formula; system; method; remark; result
SiO2 (amorphous, dried, strained exposed Si, 1.4 free OH/nm²); reaction Si2H6 → SiH2(SiH3)* + H* (opening one of the surface's Si-O bonds), 1.45 nm² cell; optB88-vdW//r2SCAN+rVV10; "not checked against measurements; one patch of a glass that a learned potential made; the slab has a lower form"; energy change of reaction from isolated reactants to adsorbed products -1.74 eV
CO2* ⟶ CO* + O* at the Al-terminated (110) facet of γ-phase TiAl; -; rev-vdW-DF2; not checked against measurements; reaction energy for separately adsorbed reactants and products -1.71 eV
CH2C(C)C(C)CH2O(a) → CH2C(C)C(C)CH2(a) + O(a) on the Ru(0001) facet; -; RPBE//rev-vdW-DF2; not checked against measurements; reaction energy for separately adsorbed reactants and products -1.18 eV
bond scission step c-[C(CC)CCHCHCHCH]* → c-[CCCHCHCHCH]* + C2* on Mo(111); -; rev-vdW-DF2; not checked against measurements; reaction energy for separately adsorbed reactants and products -0.50 eV
the reaction AlCpCl2* → AlCpCl* + Cl* on Al/Ni-terminated NiAl(110); -; RPBE//rev-vdW-DF2; this method puts whole depositions too far uphill; reaction energy for separately adsorbed reactants and products 0.26 eV
H-covered Si0.5Ge0.5(100) surface (2×1, 1 H on each dimer atom); "etch step (*Ge)2SiH2 → the surface without it + SiH2(g) (SiH2 leaving; once the site has reacted with 1 H2), at the Si that starts bonded to H at 1.49, H at 1.49, Ge at 2.38 and Ge at 2.38 Å, whose 2.38 Å bond breaks, 1.22 nm² cell"; HSE06-D3(BJ)//r2SCAN+rVV10; "r2SCAN+rVV10 missed its lab check on desorption; one random arrangement of the alloy"; net energy change of the reaction ending in isolated products 4.54 eV
reaction AlCpCl* → Al(Cp)* + Cl* on Al-terminated θ-CuAl2(001); -; RPBE//rev-vdW-DF2; this method puts whole depositions too far uphill; reaction energy for separately adsorbed reactants and products -0.02 eV
otherwise bare Si(001)-(2×1) strained −3.0% in plane; "reaction SiH2Cl* → SiH2* + Cl* (decomposition of an adsorbed fragment; the group's Cl moves to a surface Si atom that is three or more bonds from its site, and its Si atom bonds to a surface Si atom that is two bonds from its site) at the two atoms of one dimer (Si-SiH2Cl and Si-Cl), 2.22 nm² cell"; HSE06-D3(BJ)//r2SCAN+rVV10; not checked against measurements; ΔEr to the product at the lowest-energy site found -0.85 eV
organosilicate glass (SiCOH) with CH3/Si = 2/3 (Si27C18O45H54 model); reaction Si-O + H2 → Si-H + H-O of one molecule with one Si-O bond, lowest found in a search over such bonds; rev-vdW-DF2 on r2SCAN+rVV10 geometries; "the same calculation in r2SCAN+rVV10 missed its lab check on reaction energies; the glass is a bond-switching model"; ΔrE relative to the infinitely separated molecule and glass, negative if exoergic 0.80 eV
amorphous HfO2 with 6.7 OH/nm²; reaction OH* + benzotriazole → C6H4N3* + H2O, 1.19 nm² cell; r2SCAN+rVV10; "not checked against measurements; one patch of a glass that a learned potential made; other bonds change too"; "energy change of reaction from isolated reactants to adsorbed products -1.19 eV; overall reaction energy, separated reactants to separated products 0.71 eV; E_des of the gaseous product 1.91 eV"
OH-terminated a-Ta2O5 (4.7 groups/nm²) following O–H* + Ru(C5H4C2H5)2(g) → O–Ru(C5H4C2H5)* + C5H5C2H5(g); reaction Ru(EtCp)* + H2 → RuH* + EtCpH, 1.27 nm² cell; optB88-vdW//r2SCAN+rVV10; "not checked against measurements; a structure isn't fully relaxed; one patch of a glass that a learned potential made; other bonds change too; the slab has a lower form"; "overall reaction energy, separated reactants to separated products 4.16 eV; E_des of the gaseous product 3.85 eV"
the reaction Ir(acac)* + O* → Ir(CH3C(O)CC(CH3)O)* + OH* on Ir(111); acac: acetylacetonate; optB88-vdW//rev-vdW-DF2; this method puts whole depositions too far uphill; reaction energy for separately adsorbed reactants and products 0.15 eV
Si52N56H16 model of Si-rich a-SiN:H with 13% hydrogen content; reaction Si-Si + HF → Si-F + H-Si of one molecule with one Si-Si bond, lowest found in a search over such bonds; PBE0-D3(BJ) on r2SCAN+rVV10 geometries; "the same calculation in r2SCAN+rVV10 missed its lab check on reaction energies; the glass is a bond-switching model"; ΔrE relative to the infinitely separated molecule and glass, negative if exoergic -1.59 eV
decomposition of adsorbed CNH to adsorbed NH and adsorbed atomic carbon on the Ni(111) surface; -; r2SCAN+rVV10//rev-vdW-DF2; not checked against measurements; reaction energy for separately adsorbed reactants and products 0.08 eV
clean (111) facet of Cu; reaction Mo(NMe2)4 → Mo(NMe2)3* + NMe2* (Mo(NMe2)4 = tetrakis(dimethylamido)molybdenum), 0.88 nm² cell; optB88-vdW//r2SCAN+rVV10; not checked against measurements; reaction energy from the separated reactants to the adsorbed products, with the surface annealed -1.53 eV
Langmuir–Hinshelwood step MoCl5* + H* → MoCl4* + HCl* on the Si-terminated (10-11) plane of hexagonal-phase MoSi2; -; rev-vdW-DF2; "this method puts whole depositions too far uphill; the surface itself rearranges"; reaction energy for separately adsorbed reactants and products 0.91 eV
AlH(CH3)2F* → AlH(CH3)2* + F* on the Al-terminated Al3Ta(110) surface; -; r2SCAN+rVV10//rev-vdW-DF2; this method puts whole depositions too far uphill; reaction energy for separately adsorbed reactants and products 0.13 eV
the reaction SiCl4* → SiCl3* + Cl* on Ni/Si-terminated NiSi(010) (axes b < a < c); -; optB88-vdW//rev-vdW-DF2; not checked against measurements; reaction energy for separately adsorbed reactants and products -1.21 eV
reaction Ta((CH3)3CN)(N(CH3)2)(NH2)* + H* → Ta((CH3)3CN)(NH2)* + HN(CH3)2* on N-terminated ε-TaN(10-11); -; r2SCAN+rVV10//rev-vdW-DF2; this method puts whole depositions too far uphill; reaction energy for separately adsorbed reactants and products 0.91 eV
splitting of adsorbed SiO into oxygen and silicon adatoms on the IrSi(011) face terminated by its silicon layer (axes chosen so that b < a < c); -; optB88-vdW//rev-vdW-DF2; not checked against measurements; reaction energy for separately adsorbed reactants and products 1.41 eV
F-terminated wurtzite ZnO(10-10) with 11.9 F/nm²; ligand transfer F* + Si(CH3)3(NMe2) → NMe2* + SiF(CH3)3, which hands NMe2 to a top Zn atom (originally bonded to 4 F and 1 O), 1.34 nm² cell; r2SCAN+rVV10; "not checked against measurements; its electronic state is in doubt; the path was followed in a higher electronic state; the surface is metastable, as it has a lower form"; energy change from the separated reactants to the products as adsorbed, desorption not included -0.67 eV
amorphous Si3N4 with 4.3 F and 4.3 NH per nm²; reaction F* + HfCp(NMe2)3 → NMe2* + Hf(C5H5)F(NMe2)2 (HfCp(NMe2)3 = (cyclopentadienyl)tris(dimethylamido)hafnium), 1.16 nm² cell; optB88-vdW//r2SCAN+rVV10; "not checked against measurements; its edge-sharing tetrahedra may be unusually reactive; one patch of a glass that a learned potential made; the product isn't quite the equation's; the slab has a lower form"; overall reaction energy, separated reactants to separated products -0.66 eV
reaction Ti(CH3CH(CH3)O)3(NH)* → Ti(CH3CH(CH3)O)2(NH)* + CH3CH(CH3)O* on N/Ti-terminated TiN(100); -; rev-vdW-DF2; this method puts whole depositions too far uphill; reaction energy for separately adsorbed reactants and products 0.92 eV
step in which adsorbed Ir(C2H5)(CO)3 and adsorbed H react to give adsorbed Ir(CO)3 and adsorbed C2H6 on Al/Ir-terminated IrAl(110); -; rev-vdW-DF2; this method puts whole depositions too far uphill; reaction energy for separately adsorbed reactants and products -0.06 eV